Computed values

## rhombohedral Cd1 K4 P2 [R-3m], -1.6% [11-20] uniaxial strain
GGA-PBEsol results
lowest optical phonon at the zone centre (negative if imaginary): 52.69 cm⁻¹

## rhombohedral ordered MgSn0.5Si0.5O3 [R3], +2.4% [0001] uniaxial strain
GGA-PBE results
lowest optical phonon at the zone centre (negative if imaginary): 183.4 cm⁻¹
mean electronic relative permittivity: 3.566
long-wavelength refractive index (mean over directions): 1.889
birefringence (extraordinary less ordinary index): -0.100

## w-boron nitride [P63mc], -1% isotropic strain within the (10-10) plane
PET-OMAD-S (machine-learned potential) results
lowest optical phonon at the zone centre (negative if imaginary): 443.0 cm⁻¹

## rhombohedral ordered Hf0.5Zr0.5O2 [R-3m], at 3 GPa
r2SCAN meta-GGA results
lowest optical phonon at the zone centre (negative if imaginary): 111.4 cm⁻¹